{"compound": "Y3ZnAl2", "space_group": "P4/mmm", "method": "r2SCAN", "unscreened free-carrier plasma energy ħω_p [eV]": 3.33, "smallest principal Drude plasma energy ħω_p [eV]": 2.86, "lowest-energy plasmon [eV]": 13.30, "percentage of solar radiation absorbed by an opaque slab [%]": 44, "luminous transmittance T_lum for a 10 nm thin film [%]": 17, "width of the energy range where the principal components of Re ε differ in sign [eV]": 0.00}
{"compound": "monoclinic La3Ge3Cl2", "space_group": "C2/m", "method": "r2SCAN+rVV10", "single-crystal elastic constant C11 [GPa]": 106, "single-crystal elastic constant C12 [GPa]": 46.3, "single-crystal elastic constant C13 [GPa]": 32.6, "single-crystal elastic constant C22 [GPa]": 108, "single-crystal elastic constant C23 [GPa]": 46.7, "single-crystal elastic constant C33 [GPa]": 107}
{"compound": "tetragonal palladium(II) selenide (PdSe)", "space_group": "P4_2/mbc", "experiment": "PdSe (P42/m): density = 7.8 g/cm³", "method": "r2SCAN", "ΔE_hull [meV per atom]": 0.0, "E_coh [eV per atom]": 3.70, "crystal density [g/cm^3]": 7.66}
{"compound": "hexagonal Sn3Pd2NiLa3", "space_group": "P-62m", "method": "r2SCAN", "shear modulus [GPa]": 42.3, "Young's modulus of elasticity [GPa]": 109, "transverse contraction ratio": 0.29, "crystal density [g/cm^3]": 8.23, "bulk modulus [GPa]": 86.9, "universal anisotropy index A^U": 0.10}
{"compound": "rhombohedral Ca3SeF3", "space_group": "R-3", "method": "r2SCAN", "ΔE_hull [meV per atom]": 92, "E_coh [eV per atom]": 4.93, "crystal density [g/cm^3]": 3.17}
{"compound": "BaPdSnGe2", "space_group": "I4mm", "method": "r2SCAN", "shear modulus [GPa]": 32.7, "Young's modulus of elasticity [GPa]": 84.9, "transverse contraction ratio": 0.30, "crystal density [g/cm^3]": 7.12, "bulk modulus [GPa]": 70.2, "universal anisotropy index A^U": 0.07}
{"compound": "triclinic Ba9Ta2N12", "space_group": "P-1", "method": "r2SCAN shifted to the HSE06 gap", "589 nm refractive index along an indicatrix axis inclined at 33° to b": 2.51, "RI at 589 nm (vibration direction 19° from a)": 2.63, "refractive index at 18° from [001] at a wavelength of 589 nm": 2.74}
{"compound": "hexagonal GaPtTi", "space_group": "P6_3/mmc", "method": "r2SCAN", "total magnetic moment per atom [μB/atom]": 0.00}
{"compound": "orthorhombic InScZnS4", "space_group": "Imma", "method": "r2SCAN", "single-crystal elastic constant C44 [GPa]": 44.1, "single-crystal elastic constant C55 [GPa]": 40.5, "single-crystal elastic constant C66 [GPa]": 22.5}
{"compound": "tetragonal Fe3Mn2", "space_group": "P4/mmm", "method": "r2SCAN", "crystal density [g/cm^3]": 7.20}
{"compound": "orthorhombic GaInSr3", "space_group": "Cmcm", "method": "r2SCAN", "volume dependence of the magnetic moment, ∂ln m/∂ln V": 2.40}
{"compound": "monoclinic V2Zn2Cu3CsO10Cl", "space_group": "C2", "method": "r2SCAN", "first-neighbor distance r(V–O) [Å]": 1.67, "first-neighbor distance r(Cu–O) [Å]": 1.86, "first-neighbor distance r(Zn–O) [Å]": 1.93, "first-neighbor distance r(Cu–Cl) [Å]": 2.73, "first-neighbor distance r(Cs–O) [Å]": 3.60}
{"compound": "monoclinic CoCu4Ge2S7", "space_group": "C2", "method": "r2SCAN", "hole effective mass at 26° from [101] [m₀]": 0.43, "b-axis hole effective mass [m₀]": 1.1, "hole effective mass at 6° from [10−1] [m₀]": 6.9}
{"compound": "monoclinic CdPbI4", "space_group": "C2/m", "method": "r2SCAN+rVV10", "mean energy of the filled iodine 5p states measured from the valence band edge [eV]": -1.74}
{"compound": "tetragonal ZnPt5As", "space_group": "P4/mmm", "method": "r2SCAN", "principal component of the electric field gradient at the zinc site [×10²¹ V/m²]": -0.13, "asymmetry parameter η of the Zn EFG tensor": 0.00, "magnitude of CQ(Zn) [MHz]": 0.393, "highest zero-field quadrupole resonance frequency of the Zn nuclei [MHz]": 0.118, "principal component of the electric field gradient at the arsenic site [×10²¹ V/m²]": 3.01, "asymmetry parameter η of the As EFG tensor": 0.00}
{"compound": "ScZrSnC", "space_group": "P63mc", "method": "r2SCAN", "bandgap calculated with spin–orbit coupling (SOC) [eV]": 0.00}
{"compound": "tetragonal SnRh5Mg2B2", "space_group": "P4/mbm", "method": "r2SCAN", "principal component of the electric field gradient at the magnesium site [×10²¹ V/m²]": 0.45, "asymmetry parameter η of the Mg EFG tensor": 0.32, "magnitude of CQ(Mg) [MHz]": 2.17, "highest zero-field quadrupole resonance frequency of the Mg nuclei [MHz]": 0.638, "principal component of the electric field gradient at the tin site [×10²¹ V/m²]": 13.2, "asymmetry parameter η of the Sn EFG tensor": 0.00}
{"compound": "NiPtZn", "space_group": "Cm", "method": "r2SCAN", "single-crystal elastic constant C46 [GPa]": -0.6}
{"compound": "cubic AlAg2Mg", "space_group": "Fm-3m", "method": "r2SCAN", "ħω_p [eV]": 7.64, "√⟨v_F²⟩ [×10⁵ m/s]": 13.7, "ρ0 × λ [×10⁻¹⁶ Ω m²]": 11.6}
{"compound": "cubic CrRb2F6", "space_group": "Fm-3m", "method": "r2SCAN+U", "number of 4p electrons per rubidium atom in filled states": 6.0, "mean energy of the filled rubidium 4p states measured from the valence band edge [eV]": -7.91, "number of 3d electrons per chromium atom in filled states": 3.7, "mean energy of the filled chromium 3d states measured from the valence band edge [eV]": -3.25, "number of 2p electrons per fluorine atom in filled states": 5.6, "mean energy of the filled fluorine 2p states measured from the valence band edge [eV]": -2.87}
{"compound": "orthorhombic PbZnK2", "space_group": "Cmcm", "method": "r2SCAN", "me* (DOS) [m₀]": 0.85, "conduction band effective density of states Nc at room temperature [cm⁻³]": 2e+19, "gap to the next-higher conduction band [eV]": 0.15, "hole effective mass [m₀]": 0.82, "DOS effective mass m*_DOS (holes) [m₀]": 0.91, "hole effective density of states (Nv) at room temperature [cm⁻³]": 2.2e+19}
{"compound": "rhombohedral PtRh6Ba3B2", "space_group": "R-3m", "method": "r2SCAN", "⟨q_Bader⟩(Ba) [e]": 1.14, "⟨q_Bader⟩(Rh) [e]": -0.43, "⟨q_Bader⟩(Pt) [e]": -0.96, "⟨q_Bader⟩(B) [e]": 0.05}
{"compound": "monoclinic Pd4SrP6", "space_group": "C2/c", "method": "r2SCAN", "ΔE_hull [meV per atom]": 18, "E_coh [eV per atom]": 4.17, "crystal density [g/cm^3]": 6.07}
{"compound": "rhombohedral CeTl2NaI6", "space_group": "R3", "method": "HSE06", "maximum magnitude of the atomic-sphere moment μ(Ce) [μ_B]": 1.01}